DFT results

Ca$_{6}$SnS$_{8}$ (Fm$\bar{3}$m) by hybrid DFT (HSE06) => wavenumber of the lowest-lying optical phonon at the Brillouin zone centre (negative if imaginary) 100.8 cm⁻¹